First-principles data

Formula & Case & Method & Remark & O-H stretching mode frequency (harmonic) [cm-1] & O-H bond length [Å] & Bader charge on H [e] \\
\hline
H interstitial in amorphous InGaZnO₄ (cooling rate 3 K/ps) & in charge state -1, bonded as H–O(Zn)2(In) with O–Zn 1.93, 2.04 Å and O–In 2.23 Å, next O 1.6 Å from H & r2SCAN & a learned potential made the glass; this method's wavenumbers just missed their lab check & 2986 & 0.999 & 0.63 \\